(010)-oriented orthorhombic ZrTiSi4 surface (#38), thickness t = 5.4 Å | PET-OMAD-S (machine-learned potential) | specific surface energy 2.07 J/m²
stishovite (silicon dioxide), (001) surface, thickness t = 9.4 Å | PBEsol | valence band maximum below the vacuum level 6.69 eV; vs measured: SiO2 (amorphous): ionisation energy 9.4 eV
trigonal Pb3Zr2TiO9 (#156) | r2SCAN (remark: doubtful: it includes the strain energy of another functional's geometry) | formation enthalpy -2.69 eV per atom
(110)-oriented tetragonal MgCdTe2 surface (#122), thickness t = 9.1 Å | LDA (remark: doubtful: it includes the strain energy of another functional's geometry) | specific surface energy 0.43 J/m²